According to DFT-LDA, AlGaAs2 (P-3m1) has a density of states N(E) averaged over approximately E_F ± 0.2 eV of 0.450 states/eV per atom. According to PET-OMAD-S (machine-learned potential), rhombohedral HfPdO3 (R-3, No. 148) has an average volume per atom of 12.2 Å³/atom. According to PET-MAD-S 1.6 (machine-learned potential), rhombohedral Sn2InAuLi4 (R-3m, No. 166) has a lowest ω_opt(Γ) (< 0 if imaginary) of 35.59 cm^-1. At the LDA (VWN) level, cubic ZrCu (Pm-3m, No. 221) ((111) plane strained biaxially by -3%) shows a calculated band gap of 0.00 eV.